Calculated properties

Formula & Symmetry & System & Method & Lowest zone-center optical phonon frequency (negative if imaginary) [1/cm] \\
\hline
BaSr2Zr3O9 & Cmmm & - & MACE-MPA-0 (machine-learned potential) & -107.0 \\
SrMgSe2 & R-3m & (0001)-plane biaxial strain: -1.5% & DFT (PBEsol) & 118.2 \\